DFT-r2SCAN run on single interstitial Co atom in a-Sc2O3, average of the lowest-energy sites of the cells (remark: not checked against measurements; a learned potential made the glass) finished: charge-state transition level (3+/2+) referenced to the VBM = 1.34 eV, charge-state transition level (2+/+) referenced to the VBM = 2.40 eV, charge-state transition level (+/0) referenced to the VBM = 3.34 eV, charge-state transition level (0/-) referenced to the VBM = 3.86 eV
HISS run on diamond cubic Si, Ge_Si–Si_i complex, spin-polarized, total moment 0 μB at charge state +2 and 1 μB at charge state +1 (remark: one charge is never the lowest (negative U); this method missed its lab check) finished: charge-state transition level (2+/+) referenced to the VBM = 0.87 eV, charge-state transition level (2+/+) under the CBM = 0.55 eV
dielectric-dependent range-separated hybrid r²SCAN run on free-standing Janus WSSe ML (2H) containing Cr at one W site (remark: a charge is only barely stable; such values missed their lab check) finished: charge-state transition level (+/0) referenced to the VBM = 0.12 eV, charge-state transition level (+/0) under the CBM = 2.64 eV, ε(+1/0) − E_vac = -5.99 eV
DFT-HSE06 run on wurtzite AlN in P63mc, Zn on Al's site next to a vacancy of Al, net spin 3 μB at charge -1 and 2 μB at charge -2 (remark: the spin is unsure; the pair isn't bound at some charges) finished: charge-state transition level (-/2-) referenced to the VBM = 2.27 eV, charge-state transition level (-/2-) under the CBM = 3.32 eV
DFT-HSE06 run on CuAu-ordered GaAlAs2 in P-4m2, Nb on Ga's site, an ordered alloy (remark: less sure for a partly filled d or f shell) finished: charge-state transition level (+/0) referenced to the VBM = 0.50 eV, charge-state transition level (+/0) under the CBM = 1.34 eV
DFT-r2SCAN run on wurtzite ZnO in P63mc, N_O–H_i complex, spin-polarized, total moment 1 μB at charge state +3 and 0 μB at charge state +2 (remark: one charge is never the lowest (negative U); the pair isn't bound at some charges; one charge would lose its carrier to a band; this method missed its lab check) finished: charge-state transition level (3+/2+) referenced to the VBM = -0.50 eV, charge-state transition level (3+/2+) under the CBM = 1.76 eV
DFT-HSE06 run on hafnon (HfSiO4), Ti_i (remark: a lower state may be missing; less sure for a partly filled d or f shell; the host's gap may be too narrow; this method missed its lab check) finished: charge-state transition level (+/-) referenced to the VBM = 5.49 eV, charge-state transition level (+/-) under the CBM = 1.75 eV, charge-state transition level (-/2-) referenced to the VBM = 5.84 eV, charge-state transition level (-/2-) under the CBM = 1.41 eV
r²SCAN+rVV10 with HSE06 band edges run on ordered Mg0.75Cd0.25Te in P-43m, H_Te, ordered alloy (remark: spin-orbit coupling matters here, and is left out; the host's gap may be too narrow; this method missed its lab check) finished: charge-state transition level (+/-) referenced to the VBM = 1.86 eV, charge-state transition level (+/-) under the CBM = 0.89 eV
HISS run on 3C-GaP, Ni_Ga, spin-polarized, total moment 2 μB at charge state -1 and 1 μB at charge state -2 (remark: this method missed its lab check) finished: charge-state transition level (-/2-) referenced to the VBM = 1.86 eV, charge-state transition level (-/2-) under the CBM = 0.68 eV; vs observed: GaP (F-43m): defect level above the valence band 1.57 eV (for Ni, second acceptor level, Ni2+/Ni+, Ga site, optical), defect level below the conduction band 0.82 eV (for Ni, second acceptor, substitutional, DLTS and transient capacitance)
DD-r²SCAN run on HfZrO4 in Pc, La on Zr's site, net spin 1 μB at charge 0 and 0 μB at charge -1 (remark: the same atoms are lower as another defect) finished: charge-state transition level (0/-) referenced to the VBM = 1.11 eV, charge-state transition level (0/-) under the CBM = 5.22 eV
DD-r²SCAN run on bixbyite In2O3 in Ia-3, N on O's site next to W on In's site, in its lowest form at each charge (remark: the pair may not be bound; not checked against measurements) finished: charge-state transition level (4+/2+) referenced to the VBM = 0.85 eV, pressure coefficient of ε(+4/+2) − EV = -30 meV/GPa, linear pressure coefficient of E_CBM − ε(+4/+2) = 65 meV/GPa
r²SCAN+rVV10 with HSE06 band edges run on cristobalite-like GeSe2 in I-42d, Au_Ge (remark: spin-orbit coupling matters here, and is left out; less sure for a partly filled d or f shell; a charge may not be stable) finished: charge-state transition level (2+/+) referenced to the VBM = 0.06 eV, charge-state transition level (2+/+) under the CBM = 2.32 eV, charge-state transition level (2-/3-) referenced to the VBM = 2.21 eV, charge-state transition level (2-/3-) under the CBM = 0.16 eV
DFT-HSE06 run on N2 O1 Si2 in Cmc21, C_N, spin-polarized, total moment 0 μB at charge state +1 and 1 μB at charge state 0 finished: charge-state transition level (+/0) referenced to the VBM = 0.11 eV, charge-state transition level (+/0) under the CBM = 6.48 eV
DD-r²SCAN run on α-quartz SiO2 in P3221, Al on Si's site next to As on Si's site, net spin 0 μB at charge 0 and 1 μB at charge -1 (remark: one charge is never the lowest (negative U)) finished: charge-state transition level (0/-) referenced to the VBM = 7.48 eV, charge-state transition level (0/-) under the CBM = 3.10 eV
G₀W₀@r²SCAN + r²SCAN relaxation energies run on ordered Mg0.25Zn0.75Se in P-43m, Ru_Zn, ordered alloy (remark: less sure for a partly filled d or f shell; the host's gap may be too narrow; not converged with the cell's size; not checked against measurements) finished: charge-state transition level (2+/+) referenced to the VBM = 0.78 eV
DFT-HSE06 run on periclase (MgO), Rh_Mg, spin-polarized, total moment 1 μB at charge state +2 and 0 μB at charge state +1 finished: charge-state transition level (2+/+) referenced to the VBM = 0.67 eV, charge-state transition level (2+/+) under the CBM = 5.87 eV
DFT-HSE06 run on α-BeO, Pd_i (remark: a lower state may be missing; less sure for a partly filled d or f shell; the host's gap may be too narrow; this method missed its lab check) finished: charge-state transition level (4+/3+) referenced to the VBM = 0.87 eV, charge-state transition level (4+/3+) under the CBM = 8.70 eV, charge-state transition level (3+/2+) referenced to the VBM = 1.49 eV, charge-state transition level (3+/2+) under the CBM = 8.07 eV, charge-state transition level (2+/+) referenced to the VBM = 2.53 eV, charge-state transition level (2+/+) under the CBM = 7.03 eV
dielectric-dependent range-separated hybrid r²SCAN run on substitutional Zn at the B site with an adjacent H adatom in a freestanding h-BN monolayer (remark: such values missed their lab check) finished: charge-state transition level (+/0) referenced to the VBM = 0.57 eV, ε(+1/0) − E_vac = -7.27 eV, charge-state transition level (0/-) referenced to the VBM = 5.42 eV, ε(0/-1) − E_vac = -2.43 eV, charge-state transition level (-/2-) referenced to the VBM = 7.45 eV, ε(-1/-2) − E_vac = -0.39 eV
rev-vdW-DF2 run on CH-for-Se substitution in a free-standing octahedral (1T) SnSe2 monolayer (remark: such values missed their lab check) finished: charge-state transition level (2+/+) referenced to the VBM = -0.59 eV, charge-state transition level (2+/+) under the CBM = 1.30 eV, ε(+2/+1) − E_vac = -6.77 eV, charge-state transition level (+/-) referenced to the VBM = 0.43 eV, charge-state transition level (+/-) under the CBM = 0.29 eV, ε(+1/-1) − E_vac = -5.75 eV
DD-PBE0 on r²SCAN geometries run on an extra La atom in amorphous Si4O5N2, mean over cells' lowest sites (remark: not checked against measurements; a learned potential made the glass; charge or spin leaves the guest in some cells) finished: charge-state transition level (+/0) referenced to the VBM = 5.51 eV
DFT-r2SCAN run on cubic Sc2O3, Mg_Sc–v_Sc complex, minimum-energy configuration at every charge state (remark: the spin is unsure; its two charges lie on unlike sites or axes; not checked against measurements) finished: charge-state transition level (0/-) referenced to the VBM = 0.65 eV, pressure coefficient of ε(0/-1) − EV = 2 meV/GPa, linear pressure coefficient of E_CBM − ε(0/-1) = 7 meV/GPa
DD-RSH-CAM run on ordered Sc0.125Al0.875N in Cm, Ar_i, ordered alloy (remark: the carriers may be the host's own; a lower state may be missing; the guest may have taken a host atom's site; not converged with the cell's size; this method missed its lab check) finished: charge-state transition level (3+/2+) referenced to the VBM = 1.90 eV, charge-state transition level (3+/2+) under the CBM = 4.11 eV
DD-RSH-CAM run on 2H-MoS2, Ni_Mo (remark: less sure for a partly filled d or f shell; a charge may not be stable; a lower state may be missing; this method missed its lab check) finished: charge-state transition level (-/2-) referenced to the VBM = 1.08 eV, charge-state transition level (-/2-) under the CBM = 0.29 eV
r²SCAN with HSE06 band edges run on B-Nb2O5, vanadium incorporated on the niobium sublattice (remark: less sure for a partly filled d or f shell; the host's gap is unsure; this method missed its lab check) finished: charge-state transition level (0/-) referenced to the VBM = 2.91 eV, charge-state transition level (0/-) under the CBM = 1.15 eV, charge-state transition level (-/2-) referenced to the VBM = 3.47 eV, charge-state transition level (-/2-) under the CBM = 0.59 eV